DFT results

Within PBEsol on HSE06 geometries, an Ir dopant on an Al site in alpha-Al2O3 (R-3c) (charge +1, spin 1/2, about C3 symmetry, nucleus: Al with 6 O at 1.84 to 1.99 Å, 3.57 Å from the atom with the most spin, mean of 3 alike) (remark: the isotropic part lacks core polarization) is found to have an isotropic ²⁷Al hyperfine coupling a of 2.13 MHz and an axial ²⁷Al hyperfine coupling b (A∥ = a + 2b) of 0.77 MHz.

The Ti-Si pair (Ti(Al)–Si(Al)) in wurtzite AlN (P6_3mc) (charge +1, spin 1/2, about C1 symmetry, nucleus: Al with 4 N at 1.88 to 1.89 Å, 3.13 Å from the atom with the most spin) was studied in HSE06 (remark: the isotropic part lacks core polarization), where its isotropic ²⁷Al hyperfine coupling a equals 8.72 MHz and its axial ²⁷Al hyperfine coupling b (A∥ = a + 2b) equals 1.11 MHz.